First-principles data

CaYPdAu (space group F-43m)
functional: r2SCAN meta-GGA
reflectivity (450 nm): 33 %
reflectivity (550 nm): 52 %
reflectivity (633 nm): 60 %
reflectivity (650 nm): 60 %

triclinic K₂AtBr₅ (space group P1̄, triclinic)
functional: r²SCAN+rVV10
ΔE(VB1–VB2): 0.13 eV

orthorhombic PdN₂Se (space group Cmcm, orthorhombic)
functional: r²SCAN+rVV10
imaginary part of the dielectric constant due to interband transitions at 0.5 eV: 0.04
imaginary part of the dielectric constant due to interband transitions at 0.75 eV: 0.38
imaginary part of the dielectric constant due to interband transitions at 1 eV: 3.8
imaginary part of the dielectric constant due to interband transitions at 1.25 eV: 6.4
imaginary part of the dielectric constant due to interband transitions at 1.5 eV: 6.5
imaginary part of the dielectric constant due to interband transitions at 2 eV: 5.3

K2Pt(NO2)3Cl3 (space group P21/m)
functional: HSE06 hybrid DFT
calculated band gap: 4.07 eV

hexagonal SrHfCu₄Al₂ (space group P6̄m2, hexagonal)
functional: r2SCAN meta-GGA
⟨ε2^inter⟩ (800–2500 nm): 29

LaYAlGe (space group Amm2)
functional: r2SCAN meta-GGA
plasma energy ħω_p: 2.79 eV
RMS Fermi velocity: 3.89 ×10⁵ m/s
ρ0λ product: 26.1 ×10⁻¹⁶ Ω m²
ωp,min: 2.03 eV
largest principal value of ωp: 3.73 eV
ρλ along the most favorable axis: 16.3 ×10⁻¹⁶ Ω m²

tetragonal UAu₂Sn (space group I4/mmm, tetragonal)
functional: r2SCAN meta-GGA
N(EF) with SOC: 0.47 per eV per atom

monoclinic Sr₅CaSe₆ (space group C2/m, monoclinic)
functional: r²SCAN+rVV10
me*: 0.40 m_0

cubic FeRuRhSi (space group F4̄3m, cubic)
functional: r2SCAN meta-GGA
lightness (L*): 78
redness (a*): 2
b* (CIELAB color): -3
CIELAB chroma: 4

Rb2PuO3 (space group C2/m)
functional: r2SCAN meta-GGA
abs(m_spin) on Pu (SOC): 3.46 Bohr magnetons
total spin moment M_spin with spin–orbit coupling (SOC): 3.86 μB per formula unit

trigonal KNpF₆ (space group P3̄1c, trigonal)
functional: r2SCAN meta-GGA
enthalpy of formation: -3.52 eV/atom

Rb2SrTlSb2 (space group Pmc21)
functional: r²SCAN+rVV10
Sr 4d partial density of states at the Fermi level per eV per Sr atom: 0.068
Tl 6s partial density of states at the Fermi level per eV per Tl atom: 0.20
Tl 6p partial density of states at the Fermi level per eV per Tl atom: 0.089
Sb 5s partial density of states at the Fermi level per eV per Sb atom: 0.015
Sb 5p partial density of states at the Fermi level per eV per Sb atom: 0.23